{"formula": "N5Ti3V2", "sg": "Immm", "case": "uniaxially strained by -1.5% along [100]", "xc": "r²SCAN", "volume per atom [Å^3/atom]": 9.1}
{"formula": "lonsdaleite silicon", "xc": "HSE06", "calculated smallest valence-to-conduction band gap at the same k-point [eV]": 1.723, "experiment": "Si (phase not stated): smallest direct gap = 3.4 eV (4.2 K, at the Γ point)"}
{"formula": "As2Ga3P", "sg": "P3m1", "xc": "r2SCAN+D3(BJ)", "electron effective mass m* [m_e]": 0.07}
{"formula": "O5RuW", "sg": "I4mm", "xc": "GGA-PBEsol", "formation enthalpy [eV per atom]": -1.40}
{"formula": "Cd2HgSeTe2", "sg": "P3m1", "xc": "SevenNet-l3i5 (machine-learned potential)", "Hill shear modulus [GPa]": 12.43, "isotropic Young's modulus in the Voigt–Reuss–Hill (VRH) scheme [GPa]": 33.45, "C11 [GPa]": 56.96, "C12 [GPa]": 28.33, "C13 [GPa]": 23.73, "C33 [GPa]": 59.96}
{"formula": "ordered Ta0.75Nb0.25C", "sg": "C2/m", "case": "C2/m site ordering, fraction of unlike pairs = 46%", "xc": "GGA-PBE", "theoretical density [g/cm³]": 12.63, "average nearest-neighbor distance ⟨d_NN⟩ [angstrom]": 2.233, "a [angstrom]": 10.98, "b [angstrom]": 6.336, "cell parameter along the c axis [angstrom]": 5.486, "lattice parameter β (conventional cell) [degrees]": 109.5}
{"formula": "L12-ordered NiPt3", "xc": "BLYP", "density of states within about 0.2 eV of the Fermi energy [states/eV per atom]": 1.767, "mean Fermi speed [10⁵ m/s]": 2.915, "Hill shear modulus [GPa]": 56.35, "isotropic Young's modulus in the Voigt–Reuss–Hill (VRH) scheme [GPa]": 154.2, "C11 [GPa]": 243.2, "C12 [GPa]": 170.0}
{"formula": "Eu2CdZn", "sg": "P4/mmm", "xc": "r²SCAN", "largest atomic spin magnetic moment [Bohr magnetons]": 6.515}